Computed values

We ran r2SCAN+rVV10 on Mn2F7 (space group P2_1/m, #11) and found that its density ρ is 3.46 g cm⁻³, its energy relative to competing phases is 45 meV atom⁻¹ and its cohesive energy is 4.14 eV per atom. When WMoBr6 (space group P-62m, #189) is calculated with r2SCAN+U+rVV10, the density ρ is 5.30 g cm⁻³ and the energy relative to competing phases is 15 meV atom⁻¹. We ran r2SCAN+rVV10 on RbGd3O4F2 (space group P-3m1, #164) (remark: the magnetic order is undecided) and found that its maximum local magnetic moment is 6.88 Bohr magnetons, its saturation magnetic polarisation J_s is 0.52 T and its FM stabilisation energy against the most favourable competing order is -3 meV per magnetic atom. We ran r2SCAN+U+rVV10 on Tl3FeCl5 (space group Cmcm) and found that its maximum local magnetic moment is 3.53 Bohr magnetons, its saturation magnetic polarisation J_s is 0.00 T and its FM stabilisation energy against the most favourable competing order is -6.1 meV per magnetic atom.